First-principles data

Task: estimate the PBEsol result for FePt<sub>6</sub>In intermetallic (P4/mmm).
Answer: net spin moment 0.57 μ_B/atom

Task: estimate the HSE06 result for Pt<sub>2</sub>FeNi intermetallic (Imm2).
Answer: net spin moment 1.26 μ_B/atom

Q: What does r²SCAN give for FeIn intermetallic (P6/mmm) (↑↑↓ spin order)?
A: The net spin moment is 0.31 μ_B/atom.

Q: What does PBEsol give for MnCu5As (P4/mmm)?
A: The net spin moment is 0.57 μ_B/atom.

Q: What does LDA give for Rb<sub>2</sub>VCl<sub>2</sub>Br<sub>4</sub> (I4/mmm) (↑↑↓ spin order)?
A: The net spin moment is 0.04 μ_B/atom.

Task: estimate the r²SCAN result for VWFe<sub>2</sub>Co<sub>8</sub> intermetallic (P-4m2) (remark: doubtful).
Answer: net spin moment 1.35 μ_B/atom

Task: estimate the r²SCAN+rVV10 result for Rh<sub>6</sub>NiCu intermetallic (C2/m).
Answer: net spin moment 0.26 μ_B/atom

Task: estimate the r²SCAN result for MnRu<sub>8</sub>Pt<sub>2</sub>Pd intermetallic (Amm2) (remark: not the ground state).
Answer: net spin moment 0.24 μ_B/atom

Task: estimate the HISS result for SrCuO2 (Cmcm) (+2% uniaxial strain along [010]).
Answer: net spin moment 0.25 μ_B/atom

Task: estimate the PBEsol result for tantalum tungsten vanadium sulfide (TaWV<sub>2</sub>S<sub>8</sub>) (P3m1).
Answer: net spin moment 0.12 μ_B/atom

Q: What does PBEsol give for FeCo<sub>3</sub>Zn<sub>4</sub> intermetallic (P4/mmm) (+3% equibiaxial strain in (001), other strain components zero)?
A: The net spin moment is 0.70 μ_B/atom.

Task: estimate the PBEsol result for PrPtPdIn intermetallic (P6<sub>3</sub>mc).
Answer: net spin moment 0.55 μ_B/atom